ZnTi2Mo (P4/mmm) | HSE (remark: doubtful: it includes the strain energy of another functional's geometry) | formation energy: -0.18 eV/atom
Li7Zn (Fm-3m) | HSE (remark: doubtful: it includes the strain energy of another functional's geometry) | formation energy: -0.03 eV/atom
WB2 (R-3m) | vdW-DF-cx (remark: doubtful: it includes the strain energy of another functional's geometry) | formation energy: -0.36 eV/atom
SnSi3CGe3 (P3m1) | SevenNet-0 (machine-learned potential) | formation energy: 0.23 eV/atom
ZrMoSi (Fmmm) | GGA-PBEsol | formation energy: -0.57 eV/atom
AlZr3 (P-6m2) | r²SCAN | formation energy: -0.09 eV/atom
H2MgO2 (Cm) | optB86b-vdW | formation energy: -1.86 eV/atom; vs experiment: H2MgO2 (trigonal, P-3m1): formation enthalpy = -924.7 kJ/mol (298 K)
Mg2HgZnS4 (R3m) | vdW-DF2 | formation energy: -1.32 eV/atom
Ga4AlAs2Sb3 (Imm2) | HSE | formation energy: -0.33 eV/atom
LaY2Cd3 (P-3m1) | SCAN (remark: doubtful: it includes the strain energy of another functional's geometry) | formation energy: -0.46 eV/atom
PbMg2SeTe2 (Cm) | GGA-PBEsol | formation energy: -0.68 eV/atom
HfVWSi6 (Fmm2) | GGA-PBEsol | formation energy: -0.44 eV/atom
Cd3SnTe4 (R-3m) | BEEF-vdW (remark: doubtful: it includes the strain energy of another functional's geometry) | formation energy: -0.29 eV/atom
Ba2AgMg (Amm2) | HSE | formation energy: -0.14 eV/atom
Ga3Pt2 (P-3m1) | r²SCAN | formation energy: -0.64 eV/atom
Mg6Pd2Zn (P-3m1) | TM | formation energy: -0.29 eV/atom
Zr4CB3 (P2/m) | LDA (remark: doubtful: it includes the strain energy of another functional's geometry) | formation energy: -0.49 eV/atom
Li2MgBr3Cl (Amm2) | GGA-PBEsol | formation energy: -1.72 eV/atom
Ba2MoZnN (P4/mmm) | HSE (remark: doubtful: it includes the strain energy of another functional's geometry) | formation energy: -0.09 eV/atom
LaPd4Al3 (R-3m) | HSE | formation energy: -1.03 eV/atom
Sn4S3Se (Pmmm) | LDA | formation energy: -0.52 eV/atom
Na3Cd2Cl7 (I4/mmm) | SevenNet-0 (machine-learned potential) | formation energy: -1.39 eV/atom
WMoPtNi (Pmmm) | PET-OMat-S (machine-learned potential) | formation energy: -0.10 eV/atom
SrGa2S2Se2 (Cccm) | r2SCAN+rVV10 | formation energy: -1.33 eV/atom